{"compound": "Ti4NiAl11", "space_group": "P4mm", "method": "r²SCAN", "remark": "metallic, and in good metals electrons carry most of the heat", "K/μ": 1.33, "speed of sound (longitudinal) [km s⁻¹]": 7.99, "speed of sound (transverse waves) [km s⁻¹]": 4.90, "average acoustic velocity [km s⁻¹]": 5.41, "Debye temp. [K]": 650, "minimum phonon thermal conductivity [W/m-K]": 1.6}
{"compound": "AgPdTe", "space_group": "P4/nmm, No. 129", "method": "r²SCAN", "interband part of Im ε(ω) at a photon energy of 3 eV": 13, "interband part of Im ε(ω) at a photon energy of 5 eV": 8.2}
{"compound": "C6H20N6O8Pt", "space_group": "P-1, No. 2", "method": "r2SCAN with spin–orbit coupling", "spin splitting ΔEVB [meV]": 0.00, "linear spin-splitting coefficient for holes [eV Å]": 0.00, "conduction-band spin splitting Δc [meV]": 0.00, "spin-splitting parameter α of the conduction band [eV Å]": 0.00}
{"compound": "CoGaV3Se8", "space_group": "R3m, No. 160", "method": "r²SCAN", "electron density-of-states effective mass [m_e]": 18, "effective density of states for electrons at T = 300 K [per cm³]": 1.9e+21, "energy offset of the next same-spin conduction band [eV]": 0.06, "effective hole mass [m_e]": 2.1, "density of states effective mass of holes [m_e]": 6.6, "effective DOS Nv (T = 300 K) [per cm³]": 4.2e+20}
{"compound": "Sn(PF6)F", "space_group": "P1, No. 1", "method": "r2SCAN+rVV10 shifted to the HSE06 gap", "refractive index in the long-wavelength limit": 1.60, "high-frequency dielectric constant": 2.55, "real refractive index (589 nm)": 1.62, "birefringence in the long-wavelength limit": 0.007, "refractive-index anisotropy at 589 nm": 0.009, "Abbe number": 44}
{"compound": "ScZrCoRh", "space_group": "F-43m, No. 216", "method": "r²SCAN", "log-log slope of magnetic moment versus volume": 1.37, "incompressibility K [GPa]": 141}
{"compound": "CaTi2F10", "space_group": "C2, No. 5", "method": "r²SCAN", "E_f [eV per atom]": -3.77}
{"compound": "C9H13EuN4O9", "space_group": "P-1, No. 2", "method": "r2SCAN+rVV10", "site-resolved magnetic moment (Eu) [μB]": 5.99}
{"compound": "Ag3CrO4F", "space_group": "P-43m", "method": "r²SCAN", "electron band mass [m_e]": 2.80}
{"compound": "La2ScPt4Si3", "space_group": "P-4m2, No. 115", "method": "r²SCAN", "DOS at EF [per eV per atom]": 0.73}
{"compound": "PdAlO2", "space_group": "R-3m, No. 166", "method": "r²SCAN", "λ_dip (reflectance) [nm]": 500, "dip reflectance [%]": 28}
{"compound": "La2RhZn7", "space_group": "P-4m2, No. 115", "method": "r²SCAN", "average Bader charge of La [e]": 1.51, "average Bader charge of Rh [e]": -0.95, "average Bader charge of Zn [e]": -0.30}
{"compound": "Cu4Se3Br", "space_group": "Pmn21, No. 31", "method": "r²SCAN", "electric field gradient (EFG) Vzz at bromine nuclei [×10²¹ V/m²]": -2.37, "asymmetry parameter of the electric field gradient at Br": 0.13, "magnitude of the Br quadrupole coupling constant [MHz]": 17.7, "maximum bromine nuclear quadrupole resonance (NQR) frequency [MHz]": 8.86}
{"compound": "Y2AsSe", "space_group": "P4/mmm, No. 123", "method": "r²SCAN", "interband part of Im ε(ω) at a photon energy of 3 eV": 5.8, "interband part of Im ε(ω) at a photon energy of 5 eV": 8.0}
{"compound": "EuIrP", "space_group": "P213, No. 198", "method": "r²SCAN", "elastic stiffness C11 [GPa]": 144, "elastic stiffness C12 [GPa]": 103, "elastic stiffness C44 [GPa]": 43.1}
{"compound": "MnPt5Sn", "space_group": "P4/mmm, No. 123", "method": "r²SCAN", "site-resolved magnetic moment (Mn) [μB]": 4.07, "site-resolved magnetic moment (Sn) [μB]": -0.03}
{"compound": "Ba2InPuO6", "space_group": "I4/m, No. 87", "method": "r2SCAN+U", "E_f [eV per atom]": -2.91}
{"compound": "Pd6Al2B", "space_group": "Fm-3m", "method": "r²SCAN", "Pd 4d PDOS per atom integrated over occupied states": 9.3, "palladium 4d band centre (filled states only, Fermi level at zero) [eV]": -3.80, "Al 3p PDOS per atom integrated over occupied states": 1.9, "aluminum 3p band centre (filled states only, Fermi level at zero) [eV]": -4.21, "B 2p PDOS per atom integrated over occupied states": 2.2, "boron 2p band centre (filled states only, Fermi level at zero) [eV]": -5.98}
{"compound": "NaNdO2", "space_group": "I41/amd, No. 141", "method": "HSE", "remark": "4f levels left out", "calculated band-gap energy [eV]": 4.93}
{"compound": "Sr2Pd2Ga", "space_group": "Fdd2", "method": "r²SCAN", "unscreened plasma energy of the conduction electrons [eV]": 2.39, "minimum unscreened plasma energy over polarizations [eV]": 1.92, "lowest bulk plasmon energy [eV]": 7.31, "localized surface plasmon resonance quality factor −ε1/ε2 at 633 nm": 0.57, "absorptance averaged over the solar spectrum in the opaque limit [%]": 41, "light transmittance τv of a 10 nm layer [%]": 41}
{"compound": "CsNaIn2I4", "space_group": "P2/m", "method": "r2SCAN+rVV10", "E_f [eV per atom]": -0.98}
{"compound": "BaSrAl4O8", "space_group": "Imm2, No. 44", "method": "HSE", "calculated band-gap energy [eV]": 6.13}
{"compound": "Cs2NbCl6", "space_group": "Fm-3m, No. 225", "method": "r2SCAN+rVV10", "average Bader volume per Cs atom [Å3]": 35.3, "average Bader volume per Nb atom [Å3]": 12.0, "average Bader volume per Cl atom [Å3]": 30.6}
{"compound": "Fr2CaI2Cl2", "space_group": "I4/mmm, No. 139", "method": "r2SCAN+rVV10 shifted to the HSE06 gap", "ordinary refractive index at 589 nm": 1.81, "refractive index along the c axis at 589 nm": 1.83}